First-principles data

HSE06 ΔSCF on r2SCAN geometries predicts that a Ga atom (neighbours O at 1.85, 1.87, 2.00 and 2.30 Å; H at 1.58 Å; nearest metal Ga at 3.00 Å; 1.58 Å from the defect) at an O vacancy holding two H (charge 0; as two H on metals; the missing O was bonded to 3 Ga; nearest metals Ga at 1.8 Å, Ga at 1.9 Å, Ga at 2.0 Å, Ga at 2.8 Å and Ga at 3.2 Å) in amorphous Ga₂O₃ (remark: not checked against measurements; a learned potential made the glass) has a Ga 2p core-level shift (CLS) from the mean Ga binding energy in the pristine film of -0.19 eV.
HSE06 ΔSCF gives a Ga atom (bonded to 5 O at 1.86 to 2.02 Å; 2.4 Å from the defect's centre; at the interface) at an O vacancy (charge +2; 0.8 Å into the β-Ga2O3 from the interface) in a stack of amorphous Al₂O₃ layer on beta-Ga₂O₃(2̄01) (remark: atoms' shifts narrowly missed their lab check; one small model of the interface; the glass has partly ordered; includes a wider rearrangement of the stack) a Ga 2p BE shift vs. the same atom without the defect of 0.89 eV.
HSE06 ΔSCF on r2SCAN geometries predicts that a Ga atom (neighbours O at 1.88, 1.88, 1.89 and 1.90 Å; nearest metal Ga at 2.97 Å; 3.92 Å from the defect) at an O vacancy (charge +2; the missing O was bonded to 3 Ga; nearest metals Ga at 1.9 Å, Ga at 1.9 Å, Ga at 2.0 Å, Ga at 3.5 Å and Ga at 3.6 Å) in In-Ga-O in the amorphous phase (In:Ga at. ratio 1:5) (remark: not checked against measurements; a learned potential made the glass; without the cell's charged background, about 0.2 eV higher per unit of positive charge) has a Ga 2p core-level shift (CLS) from the mean Ga binding energy in the pristine film of 0.65 eV.
r2SCAN ΔSCF gives a Ga atom (neighbours O at 1.79, 1.84 and 1.91 Å; H at 1.61 Å; nearest metal Ga at 2.82 Å; 1.61 Å from the defect) at an O vacancy holding one H (charge +1; as H on metal; the missing O was bonded to 1 In and 2 Ga; nearest metals Ga at 1.9 Å, In at 2.1 Å, Ga at 2.4 Å, Zn at 2.8 Å and In at 3.6 Å) in a-InGaZnO (In:Ga:Zn = 1:2:1) (remark: not checked against measurements; a learned potential made the glass; without the cell's charged background, about 0.2 eV higher per unit of positive charge) a Ga 2p core-level shift (CLS) from the mean Ga binding energy in the pristine film of 0.37 eV.
PBEsol ΔSCF on HSE06 geometries gives a Ga atom (bonded to 3 N at 1.93 to 1.94 Å; 1.9 Å from the defect's centre; 3.4 Å into the GaN from the interface at the Ga face (0001) of GaN) at an N vacancy (charge +1; 3.9 Å into the GaN from the interface at the Ga face (0001) of GaN) in a stack of SiO2 on the polar faces of GaN (remark: atoms' shifts narrowly missed their lab check; one small model of the interface) a Ga 2p core-level shift (CLS) from the mean binding energy inside the GaN in the absence of the defect of 0.40 eV, a Ga 2p initial-state shift with respect to the average binding energy in the interior of the GaN without the defect of 0.79 eV and a Ga 2p final-state shift vs. the average peak position in the interior of the pristine GaN of -0.39 eV.
HSE06 ΔSCF on r2SCAN geometries predicts that a Ga atom (with a share of the trapped electrons; neighbours O at 1.87, 1.88 and 1.95 Å; nearest metal In at 2.68 Å; 1.64 Å from the defect) at an O vacancy (charge 0; the missing O was bonded to 1 In and 2 Ga; nearest metals Ga at 1.6 Å, In at 1.7 Å, Ga at 2.2 Å, Zn at 2.9 Å and In at 3.1 Å) in a-InGaZnO (In:Ga:Zn = 2:3:1) (remark: not checked against measurements; a learned potential made the glass) has a Ga 2p core-level shift (CLS) from the mean Ga binding energy in the pristine film of -0.42 eV.
r2SCAN ΔSCF gives the complex formed by substitutional O on the N site and substitutional Li on the Ga site in GaN (gallium(III) nitride) (charge -1, atom: Ga with 3 N at 1.92 to 1.93 Å and 1 O at 1.95 Å, 2.0 Å from the defect) (remark: such values missed their lab check, which had only other elements) a Ga 2p core-level shift relative to the perfect crystal of 0.07 eV, an initial-state term of ΔEB(Ga 2p) (defective minus perfect crystal) of -0.03 eV and a screening contribution to the Ga 2p binding-energy shift with respect to the pristine crystal of 0.10 eV.
HSE06 ΔSCF on r2SCAN geometries predicts that a Ga atom (neighbours O at 1.80, 1.88 and 1.91 Å; H at 1.74 Å; nearest metal In at 3.21 Å; 1.74 Å from the defect) at an O vacancy holding two H (charge +2; as one H on metal and a hydroxyl; the missing O was bonded to 2 In and 1 Ga; nearest metals Ga at 1.9 Å, In at 2.2 Å, In at 2.2 Å, In at 3.4 Å and In at 3.7 Å) in In-Ga-O in the amorphous phase (In:Ga at. ratio 2:1) (remark: not checked against measurements; a learned potential made the glass; without the cell's charged background, about 0.2 eV higher per unit of positive charge) has a Ga 2p core-level shift (CLS) from the mean Ga binding energy in the pristine film of 0.52 eV.
r2SCAN ΔSCF on HSE06 geometries gives a Ga atom (bonded to 4 N at 1.84 to 1.98 Å; 3.1 Å from the defect's centre; 4.2 Å into the GaN from the interface at the N face (000-1) of GaN) at a Ga vacancy (charge -3; 4.2 Å into the GaN from the interface at the N face (000-1) of GaN) in a stack of Al₂O₃/GaN(0001) stack (remark: atoms' shifts narrowly missed their lab check; one small model of the interface; the glass has partly ordered) a Ga 2p core-level shift (CLS) from the mean binding energy inside the GaN in the absence of the defect of -1.42 eV.
LAK ΔSCF on r2SCAN geometries predicts that a Ga atom (neighbours O at 1.81, 1.83, 1.83 and 1.85 Å; nearest metal Ga at 2.99 Å; 2.44 Å from the defect) at interstitial H (charge +1; as a hydroxyl; nearest metals Ga at 2.4 Å, In at 2.6 Å, In at 2.7 Å, In at 3.0 Å and Ga at 3.1 Å) in In-Ga-O in the amorphous phase (In:Ga at. ratio 1:2) (remark: not checked against measurements; a learned potential made the glass; without the cell's charged background, about 0.2 eV higher per unit of positive charge) has a Ga 2p core-level shift (CLS) from the mean Ga binding energy in the pristine film of 0.65 eV.
r2SCAN ΔSCF predicts that the complex formed by substitutional O on the As site and an As antisite on the Ga site in GaAs (gallium(III) arsenide) (charge -1, atom: Ga with 1 O at 1.89 Å and 3 As at 2.44 to 2.56 Å, 1.9 Å from the defect) (remark: such values missed their lab check, which had only other elements; one k-point can split like atoms by about 0.3 eV; it probably gave Ga-O's shift in GaAs the wrong sign) has a Ga 2p core-level shift relative to the perfect crystal of -0.15 eV.
LAK ΔSCF on r2SCAN geometries predicts that a Ga atom (with a share of the trapped electrons; neighbours O at 1.91, 1.94, 1.96 and 2.05 Å; nearest metal Zn at 2.59 Å; 1.55 Å from the defect) at an O vacancy (charge 0; the missing O was bonded to 2 Ga and 1 Zn; nearest metals Zn at 1.5 Å, Ga at 1.6 Å, Ga at 1.8 Å, Ga at 3.1 Å and Ga at 3.3 Å) in amorphous Ga-Zn oxide (Ga:Zn = 2:1) (remark: not checked against measurements; a learned potential made the glass) has a Ga 2p core-level shift (CLS) from the mean Ga binding energy in the pristine film of -0.42 eV.
HSE06 ΔSCF on r2SCAN geometries gives a Ga atom (with a share of the trapped electrons; neighbours O at 1.86, 1.88 and 1.89 Å; nearest metal Zn at 2.59 Å; 1.56 Å from the defect) at an O vacancy with one H 2.4 Å away (charge -1; as H on metal; the missing O was bonded to 1 Ga and 2 Zn; the metals nearest to the vacant site are Zn at 1.5 Å, Ga at 1.6 Å, Zn at 1.6 Å, Zn at 3.5 Å and Ga at 3.6 Å) in low-density amorphous InGaZnO₄ (5.24 g/cm³) (remark: not checked against measurements; a learned potential made the glass; metals trap two of the electrons, and in HSE06 such forms are almost never as stable as charge +1; without the cell's charged background, about 0.2 eV higher per unit of positive charge) a Ga 2p core-level shift (CLS) from the mean Ga binding energy in the pristine film of -0.99 eV.
r2SCAN ΔSCF predicts that the complex formed by substitutional Y on the Zr site and substitutional Ga on the Hf site in HfZrO₄ (HZO) in Pc (polar orthorhombic phase, Hf and Zr in alternate (001) planes, charge 0, atom: Ga with 6 O at 1.87 to 2.30 Å, part of the defect) (remark: such values missed their lab check, which had only other elements) has a Ga 2p XPS chemical shift vs. Ga on the Hf site (q = -1) of 0.31 eV, an initial-state contribution to the Ga 2p core-level shift relative to substitutional Ga on the Hf site in charge state -1 of 0.27 eV and a final-state contribution to the Ga 2p core-level shift relative to Ga on the Hf site in charge state -1 of 0.04 eV.
HSE06 ΔSCF on r2SCAN geometries gives a Ga atom (neighbours O at 1.93, 1.94, 1.99 and 2.11 Å; H at 1.55 Å; nearest metal Ga at 2.83 Å; 1.55 Å from the defect) at interstitial H (charge -1; as H on metal; nearest metals Ga at 1.5 Å, Zn at 2.1 Å, Ga at 2.7 Å, Zn at 2.9 Å and Ga at 3.1 Å) in Ga-Zn-O in the amorphous phase (Ga:Zn at. ratio 1:1) (remark: not checked against measurements; a learned potential made the glass; usually not the lowest form at this charge; without the cell's charged background, about 0.2 eV higher per unit of positive charge) a Ga 2p core-level shift (CLS) from the mean Ga binding energy in the pristine film of -0.52 eV.
HSE06 ΔSCF predicts that a Ga atom (bonded to 3 N at 1.96 to 2.00 Å; 1.9 Å from the defect's centre; 3.5 Å into the Al0.25Ga0.75N from the interface at the N face (000-1) of GaN) at an N vacancy (charge 0; spin moment 1 μB; 4.1 Å into the Al0.25Ga0.75N from the interface at the N face (000-1) of GaN) in a stack of Al₀.₂₅Ga₀.₇₅N coherently grown on (0001)-oriented GaN (remark: atoms' shifts narrowly missed their lab check; one small model of the interface; the alloy is an ordered stand-in; the mean of any spin-split line) has a Ga 2p BE shift vs. the same atom without the defect of -0.29 eV.
PBEsol ΔSCF on HSE06 geometries gives a Ga atom (bonded to 3 N at 1.85 to 1.99 Å; 1.9 Å from the defect's centre; 1.4 Å into the Al0.25Ga0.75N from the interface at the N face (000-1) of Al0.25Ga0.75N) at an N vacancy (charge +1; 0.8 Å into the Al0.25Ga0.75N from the interface at the N face (000-1) of Al0.25Ga0.75N) in a stack of Si₃N₄/Al₀.₂₅Ga₀.₇₅N stack with interfaces on the polar Al₀.₂₅Ga₀.₇₅N faces (remark: atoms' shifts narrowly missed their lab check; one small model of the interface) a Ga 2p BE shift vs. the same atom without the defect of 0.44 eV, a Ga 2p binding-energy shift excluding final-state screening, vs. the same atom with no defect of 0.83 eV and a screening part of the defect-induced Ga 2p core-level shift (same atom, with vs. without the defect) of -0.39 eV.
LAK ΔSCF on r2SCAN geometries gives a Ga atom (neighbours O at 1.84, 1.85 and 1.87 Å; H at 1.62 Å; nearest metal Zn at 2.95 Å; 1.62 Å from the defect) at an O vacancy holding two H (charge 0; as two H on metals; the missing O was bonded to 2 Ga and 1 Zn; nearest metals Ga at 1.8 Å, Zn at 2.0 Å, Ga at 2.8 Å, Zn at 3.2 Å and Zn at 3.3 Å) in Ga-Zn-O in the amorphous phase (Ga:Zn at. ratio 1:5) (remark: not checked against measurements; a learned potential made the glass; includes a lasting rearrangement of the glass) a Ga 2p core-level shift (CLS) from the mean Ga binding energy in the pristine film of 0.42 eV.
LAK ΔSCF on r2SCAN geometries gives a Ga atom (with a share of the trapped electrons; neighbours O at 1.88, 1.89 and 1.90 Å; nearest metal In at 2.67 Å; 1.61 Å from the defect) at an O vacancy (charge 0; the missing O was bonded to 1 In, 1 Ga and 2 Zn; nearest metals Ga at 1.6 Å, In at 1.6 Å, Zn at 2.7 Å, Zn at 2.9 Å and Ga at 3.1 Å) in a-InGaZnO (In:Ga:Zn = 1:1:2) (remark: not checked against measurements; a learned potential made the glass) a Ga 2p core-level shift (CLS) from the mean Ga binding energy in the pristine film of -0.46 eV.
r2SCAN ΔSCF predicts that a Ga atom (with a share of the trapped electrons; neighbours O at 1.86, 1.95 and 1.98 Å; nearest metal In at 2.62 Å; 1.84 Å from the defect) at an O vacancy holding one H (charge -1; as H on metal; the missing O was bonded to 3 In and 1 Ga; nearest metals Ga at 1.8 Å, In at 2.2 Å, In at 2.4 Å, In at 2.5 Å and Ga at 3.4 Å) in amorphous In-Ga-Zn oxide (In:Ga:Zn = 2:1:2) (remark: not checked against measurements; a learned potential made the glass; it may ionize in a larger cell; metals trap two of the electrons, and in HSE06 such forms are almost never as stable as charge +1; without the cell's charged background, about 0.2 eV higher per unit of positive charge) has a Ga 2p core-level shift (CLS) from the mean Ga binding energy in the pristine film of -0.32 eV.
r2SCAN ΔSCF on HSE06 geometries gives a Ga atom (bonded to 3 O at 1.86 to 1.91 Å and 1 N at 1.87 Å; bonded to the added N; 2.6 Å into the amorphous InGaZnO4 from the interface) at an O vacancy with added N (charge -1; 1.3 Å into the amorphous InGaZnO4 from the interface) in a stack of all-amorphous SiO₂-on-InGaZnO₄ stack (remark: atoms' shifts narrowly missed their lab check; one small model of the interface) a Ga 2p binding energy shift relative to the average inside the defect-free amorphous InGaZnO₄ of -0.83 eV.